Computed values

| crystal | symmetry | method | mass per unit volume [g/cc] | energy relative to competing phases [meV atom⁻¹] | E<sub>coh</sub> [eV atom⁻¹] | DOS at the Fermi level [per eV per atom] |
|---|---|---|---|---|---|---|
| In2SnSe | I-42d | r2SCAN+rVV10 | 5.45 | 54 | 3.15 | 0.00 |